formula; space group; theory; remark; result; measured
Ra4CrSe5; P4/nmm; r2SCAN+rVV10; the magnetic order is undecided; "maximum atomic magnetic moment μ_max 3.44 μB; magnetic polarization J 0.13 T; Fermi-level spin polarization magnitude 100 %; energy of the lowest non-ferromagnetic order relative to the ferromagnetic state 0.0 meV per magnetic atom"; -
m-GaTe; -; GGA-PBE; -; "crystallographic density D_x 4.73 g/cm^3; E_hull (compound itself excluded from the hull) -87 meV/atom; cohesive energy per atom 2.89 eV per atom"; density = 5.44 g/cm³ (monoclinic)
Li2GeO3; Cmc21; DD-r2SCANH with spin-orbit coupling; -; minimum direct energy gap less the fundamental gap with the dielectric-dependent hybrid DD-r²SCANH 0.03 eV; -
B2 TaRu; Pm-3m; r²SCAN; -; ΔE_f -0.33 eV per atom; -
GeO2; Cmc21; HSE; -; theoretical bandgap 5.80 eV; GeO2 (rutile, P42/mnm): band gap = 4.68 eV
Re2Ni2Ir; Cmcm; r²SCAN; -; "modulus of rigidity 144 GPa; elastic modulus 378 GPa"; -
YPd2; Fd-3m; r²SCAN; -; "modulus of rigidity 44.3 GPa; elastic modulus 119 GPa"; -
NaLaHf2O6; Imm2; r2SCAN+rVV10; -; ΔE_f -3.56 eV per atom; -
K2NiMnTe3; Cm; r²SCAN; -; "crystallographic density D_x 4.28 g/cm^3; E_hull (compound itself excluded from the hull) 120 meV/atom; cohesive energy per atom 3.06 eV per atom"; -
Pb3Hg2Br6; C2/m; r2SCAN+rVV10; -; theoretical E_g (direct) 2.13 eV; -
LiMnRuAs; Cmme; r²SCAN; -; ΔE_f -0.26 eV per atom; -
FePt5As; P4/mmm; r²SCAN; -; theoretical bandgap 0.00 eV; -